At the r2SCAN meta-GGA level, AuSbSe (space group Pm) shows a width of hyperbolic range of 0.11 eV and a mean interband ε2 from 800 to 2500 nm of 35. At the r2SCAN meta-GGA level, CuAu8Ga2 (space group C2/m) shows an electrons per atom (filled shells, Cu 3d) of 9.7, a band centre from the Fermi level (filled shells, Cu 3d) of -2.94 eV, an electrons per atom (filled shells, Au 5d) of 9.7, a band centre from the Fermi level (filled shells, Au 5d) of -4.39 eV, an electrons per atom (filled shells, Ga 4s) of 1.4 and a band centre from the Fermi level (filled shells, Ga 4s) of -6.61 eV. At the r2SCAN meta-GGA level, Co2Rh2IrPt2 (space group C2/m) shows a net magnetic moment of 0.89 μB per atom. According to r2SCAN meta-GGA, Au$_{2}$AgLa$_{2}$ (space group P4/mbm, #127) has a permittivity at 633 nm (ε1) of -6.8 and a permittivity at 633 nm (ε2) of 9.6. According to r2SCAN meta-GGA, Pd$_{7}$MgSb$_{2}$As$_{2}$ (space group I4/mmm, #139) has a permittivity at 633 nm (ε1) of -11 and a permittivity at 633 nm (ε2) of 20. According to r2SCAN meta-GGA, Ca$_{4}$SrBa$_{4}$ (space group I4/mmm, #139) (remark: metallic, and in good metals electrons carry most of the heat) has a bulk over shear modulus of 2.04, a longitudinal sound speed of 2.61 km/s, a transverse sound speed of 1.42 km/s, a mean sound speed of 1.59 km/s, a Debye temperature of 124 K and a minimum lattice thermal conductivity of 0.21 W/(m K). According to r2SCAN meta-GGA, MgPtZn (space group Amm2) has a states at Fermi level with spin-orbit coupling of 0.24 per eV per atom and a cohesive energy with spin-orbit coupling of 3.39 eV/atom. At the r2SCAN meta-GGA level, Zr$_{8}$C$_{3}$Sb$_{2}$N$_{3}$ (space group P-3m1, #164) shows a volume of 15.0 Å³ per atom.